Relaxed structures from a DFT study of a regular Si-O bond near the interface of HfO2 on Si(001)

They can include metastable forms and reference structures, such as a clean host or a free molecule. Learned potentials proposed many of the starting structures, and made any amorphous part.

A reaction's end (FH5Hf39O90Si104), relaxed in HSE06:
239
Lattice="10.8885 0 0 0 10.8885 0 -0.3885 -0.5417 31.6355" pbc="T T T"
O 1.326 9.312 0.182
O 1.191 4.11 0.295
Si 7.636 8.364 0.376
Si 0.167 10.45 0.407
Si 5.369 10.699 0.436
Si 2.412 3.044 0.535
Si 5.833 4.939 0.732
Si 10.876 5.157 0.661
Si 2.394 8.188 0.698
Si 7.447 3.147 0.755
Si 1.248 1.279 1.675
Si 9.33 9.441 1.69
Si 6.547 1.301 1.859
Si 9.312 3.987 1.924
Si 3.982 4.061 1.929
Si 6.704 6.764 1.888
Si 3.938 9.469 1.874
Si 1.151 6.707 1.977
Si 10.735 2.559 3.137
Si 8.023 10.823 3.113
Si 2.558 -0.024 3.168
Si 5.287 8.083 3.22
Si 10.629 8.11 3.196
Si 5.221 2.615 3.284
Si 2.595 5.395 3.272
Si 8.055 5.43 3.281
Si 9.369 1.255 4.533
Si 1.2 3.963 4.522
Si 1.166 9.477 4.506
Si 6.675 9.462 4.522
Si 3.882 1.264 4.622
Si 6.637 4.019 4.56
Si 3.924 6.757 4.615
Si 9.389 6.75 4.642
Si 5.297 -0.099 5.905
Si 10.712 -0.089 5.911
Si 2.531 2.638 5.941
Si 8.012 2.636 5.887
Si 10.763 5.343 5.911
Si 5.278 5.363 5.938
Si 2.524 8.117 5.903
Si 7.992 8.101 5.932
Si 9.376 3.991 7.249
Si 1.176 1.272 7.282
Si 6.652 1.27 7.263
Si 3.913 3.993 7.29
Si 1.21 6.714 7.281
Si 6.64 6.73 7.284
Si 3.918 9.442 7.258
Si 9.368 9.434 7.282
Si 2.563 -0.088 8.609
Si 7.998 -0.109 8.627
Si 5.284 2.62 8.63
Si 10.717 2.641 8.627
Si 8.02 5.354 8.601
Si 5.255 8.071 8.627
Si 10.724 8.067 8.637
Si 2.563 5.355 8.651
Si 9.375 1.248 9.956
Si 3.907 1.256 9.988
Si 1.191 3.988 10.005
Si 6.666 3.995 9.959
Si 3.928 6.705 10.008
Si 9.361 6.698 9.989
Si 1.231 9.425 9.973
Si 6.612 9.426 9.989
Si -0.12 -0.083 11.305
Si 8.015 2.601 11.286
Si 5.297 5.325 11.335
Si 7.948 8.021 11.327
Si 5.25 -0.107 11.359
Si 2.552 2.609 11.355
Si 10.733 5.364 11.364
Si 2.573 8.073 11.36
Si 9.389 3.919 12.648
Si 9.354 9.429 12.552
Si 1.219 1.24 12.749
Si 6.604 1.315 12.651
Si 3.935 3.965 12.688
Si 1.23 6.719 12.733
Si 6.61 6.659 12.753
Si 3.929 9.4 12.763
Si 8.019 -0.075 13.856
Si 7.966 5.167 13.998
Si 10.658 8.116 13.962
Si 2.583 -0.115 14.139
Si 5.267 2.629 14.098
Si -0.095 2.677 14.08
Si 2.65 5.347 14.064
Si 5.257 8.022 14.159
Si 9.279 1.32 15.237
Si 9.416 6.519 15.173
Si 6.78 9.457 15.273
Si 1.147 9.397 15.417
Si 3.983 1.221 15.526
Si 1.333 4.001 15.467
Si 6.587 3.98 15.544
Si 3.91 6.643 15.614
Si 7.827 7.7 16.389
Si 10.524 -0.078 16.566
Si 0.275 5.749 16.619
Si 1.933 7.519 16.603
Si 5.587 -0.056 16.739
Si 7.702 2.275 16.711
Si 2.936 2.892 16.854
Si 5.163 5.169 17.1
O 6.449 7.393 17.161
O 6.673 1.085 17.267
H 9.605 8.762 17.34
O 9.433 9.724 17.257
O 4.063 3.944 17.471
F 8.908 7.497 17.649
H 8.395 2.826 17.9
O 10.641 0.7 18.01
H 2.106 7.892 18.028
O 4.979 9.934 17.985
O -0.109 5.349 18.138
O 2.367 2.332 18.278
O 5.699 5.56 18.6
Hf 5.907 8.072 19.023
O 7.656 9.071 19.274
Hf 9.191 10.357 19.314
Hf 1.002 1.482 19.483
O 1.638 10.356 19.54
O 3.883 7.948 19.575
Hf 3.646 10.072 19.728
O 8.054 0.994 19.901
O 10.593 2.915 19.864
Hf 10.09 4.907 19.947
O 8.544 6.185 19.893
O 4.303 1.115 19.963
O 5.951 3.027 20.111
Hf 3.928 3.224 20.249
O 10.044 8.84 20.29
Hf 6.796 4.989 20.448
O 2.473 4.627 20.497
O 8.485 3.819 20.635
O 5.457 9.784 20.636
O 6.48 7.188 20.702
O 10.464 0.452 20.782
Hf 6.222 0.96 20.807
O 2.094 2.053 21.099
O 4.797 5.112 21.103
Hf 8.343 7.901 21.145
Hf 3.314 6.668 21.15
Hf 9.198 2.08 21.408
O 0.317 5.341 21.535
Hf 0.822 9.643 21.479
O 1.491 7.71 21.565
O 2.91 10.137 21.639
O 7.625 9.936 21.847
O 7.303 1.983 22.227
O 4.035 2.939 22.274
Hf 1.629 3.878 22.296
O 4.395 7.732 22.331
O 9.118 6.446 22.42
O 6.888 4.987 22.517
O -0.251 2.897 22.598
O 5.217 0.522 22.661
Hf 3.17 0.929 22.762
Hf 5.679 9.168 22.757
O 3.009 5.505 22.941
O 10.188 8.806 22.851
Hf 0.14 6.831 22.996
Hf 4.996 4.593 23.243
O 7.391 8.021 23.224
O 1.07 -0.173 23.263
O 9.234 0.809 23.399
O 2.018 2.326 23.692
Hf 8.604 9.811 23.706
Hf 7.826 6.067 24.02
Hf 0.196 1.538 24.104
Hf 6.75 1.54 24.126
O 0.846 5.109 24.064
O 1.617 7.794 24.345
O 5.919 3.288 24.448
O 6.679 10.405 24.405
O 3.288 -0.195 24.509
O 5.729 6.051 24.524
O 9.921 6.705 24.84
O 4.964 8.647 24.765
Hf 2.593 6.062 24.957
O 3.65 4.323 25.095
O 8.536 4.473 25.233
Hf 1.644 9.638 25.27
O 5.128 1.364 25.631
O 0.245 2.916 25.56
O 8.856 9.663 25.698
O 0.717 0.457 25.801
O 7.981 1.564 25.774
Hf 10.506 4.857 25.777
O 7.645 7.107 25.837
Hf 4.759 10.312 25.919
Hf 5.672 7.307 26.108
Hf 4.396 3.062 26.383
O 3.652 6.888 26.494
O 1.402 5.724 26.556
Hf 9.406 7.822 26.568
O 0.336 8.77 26.733
O 3.036 9.542 26.795
Hf 7.808 3.332 26.876
O 5.95 4.228 26.917
O 6.219 9.236 27.056
Hf 8.018 -0.095 27.321
O 2.524 2.741 27.341
Hf 0.49 1.874 27.37
O 9.784 3.436 27.374
O 9.891 6.042 27.517
O 9.825 0.543 27.875
O 4.499 0.338 27.968
O 7.11 1.732 28.039
Hf 2.349 6.705 28.132
O 6.115 6.767 28.117
O 8.899 8.95 28.209
O 1.436 0.258 28.559
O 3.689 5.318 28.684
Hf -0.066 9.763 28.685
O 4.744 2.977 28.767
O 7.83 4.36 28.755
Hf 3.12 9.966 28.823
Hf 5.861 4.92 28.898
Hf 10.112 4.673 29.029
O 1.641 8.497 28.996
O 0.55 3.021 29.091
O 6.938 -0.417 29.193
Hf 2.528 3.647 29.16
O 1.219 5.401 29.189
O 4.369 8.467 29.24
Hf 6.353 8.51 29.184
Hf 5.645 1.193 29.288
O 7.473 7.357 30.481
O 10.23 10.23 30.531
O 4.447 -0.021 30.668
O 2.779 2.433 30.735
O 5.36 4.832 30.814
H 7.267 2.264 30.911
O 9.792 5.109 30.933
H 2.65 6.974 31.173
O 6.093 9.01 31.583
